Q: What does MACE-MPA-0 (machine-learned potential) give for GeTi2C2Sn (P3m1)?
A: The energy of formation is 0.13 eV/atom.

Task: estimate the PBEsol result for Bi2Sb2SeTe5 (Pm) (remark: doubtful: it includes the strain energy of another functional's geometry).
Answer: energy of formation -0.16 eV/atom

Q: What does MS2 give for In2GaAlO6 (R3) (remark: doubtful: it includes the strain energy of another functional's geometry)?
A: The energy of formation is -2.03 eV/atom.

Task: estimate the rSCAN result for Cu2SSe (P3m1) (remark: doubtful: it includes the strain energy of another functional's geometry).
Answer: energy of formation -0.20 eV/atom

Q: What does PBE give for Al2Ga2AsSb3 (P-4m2) (remark: doubtful: it includes the strain energy of another functional's geometry)?
A: The energy of formation is -0.19 eV/atom.

Task: estimate the rev-vdW-DF2 result for Ga2Sn2O5 (P-3m1).
Answer: energy of formation -1.37 eV/atom

Q: What does PBE+U give for InMn2Ca3O8 (Pmm2)?
A: The energy of formation is -2.52 eV/atom.

Q: What does PBEsol give for Sn2ZrPb3O9 (Cmmm)?
A: The energy of formation is -1.83 eV/atom.

Task: estimate the LDA result for CuScO2 (P-6m2).
Answer: energy of formation -2.40 eV/atom

Q: What does r²SCAN give for TlSc3 (Pm-3m)?
A: The energy of formation is -0.24 eV/atom.

Task: estimate the r2SCAN+D3(BJ) result for Ga4Au4SSe7 (P3m1).
Answer: energy of formation -0.15 eV/atom

Q: What does r2SCAN+rVV10 give for Mo2S3Se (P2/m) (remark: doubtful: it includes the strain energy of another functional's geometry)?
A: The energy of formation is -0.97 eV/atom.

Task: estimate the r²SCAN result for AlHf3C2 MAX phase.
Answer: energy of formation -0.96 eV/atom

Q: What does PBE give for CoMn2DyGe2 (P6/mmm)?
A: The energy of formation is -0.27 eV/atom.

Task: estimate the PBEsol result for TiHfS4 (Pc) (remark: doubtful: it includes the strain energy of another functional's geometry).
Answer: energy of formation -1.45 eV/atom

Task: estimate the LDA result for GaBAsSb (R3m).
Answer: energy of formation 0.07 eV/atom

Task: estimate the LDA result for Sn2Cd2Ti2Zr (Fmmm).
Answer: energy of formation -0.23 eV/atom

Q: What does MACE-MPA-0 (machine-learned potential) give for GaB2As2P (Amm2) (remark: doubtful: it includes the strain energy of another functional's geometry)?
A: The energy of formation is 0.34 eV/atom.

Q: What does PBE give for Co3MnTi2 (Pmma)?
A: The energy of formation is -0.30 eV/atom.

Task: estimate the PBE result for SrBaZr2O6 (P4/mmm).
Answer: energy of formation -3.28 eV/atom

Q: What does LAK give for ZrHfN2 (C2/m) (C2/m ordering) (remark: doubtful: it includes the strain energy of another functional's geometry)?
A: The energy of formation is -1.82 eV/atom.

Q: What does PBE give for ZnCdSSe (R3m)?
A: The energy of formation is -0.68 eV/atom.

Q: What does r²SCAN give for Zn2SSe (P3m1)?
A: The energy of formation is -0.90 eV/atom.

Q: What does PET-MAD-S 1.6 (machine-learned potential) give for SnCs4S4 (P-43m)?
A: The energy of formation is -1.21 eV/atom.

Q: What does SCAN give for InAuPdZr (P4mm) (remark: doubtful: it includes the strain energy of another functional's geometry)?
A: The energy of formation is -0.63 eV/atom.

Task: estimate the PET-MAD-S 1.6+D3(BJ) (machine-learned potential) result for Ga4TeSe2S (P3m1).
Answer: energy of formation -0.63 eV/atom

Q: What does r²SCAN give for AlGa2LuSe6 (R3)?
A: The energy of formation is -0.95 eV/atom.

Q: What does SevenNet-0 (machine-learned potential) give for GeHfO4 (P-6m2)?
A: The energy of formation is -2.50 eV/atom.

Task: estimate the PBE+U result for CsVWO6 (Imma).
Answer: energy of formation -2.33 eV/atom

Task: estimate the PET-MAD-S 1.6 (machine-learned potential) result for GaAuRb2Cl6 (Fm-3m).
Answer: energy of formation -1.46 eV/atom

Task: estimate the PBEsol result for MoTi3Si4 (Pm) (remark: doubtful: it includes the strain energy of another functional's geometry).
Answer: energy of formation -0.70 eV/atom

Task: estimate the PBE result for Ru3TaTi2 (P4/mmm) (remark: doubtful: it includes the strain energy of another functional's geometry).
Answer: energy of formation -0.58 eV/atom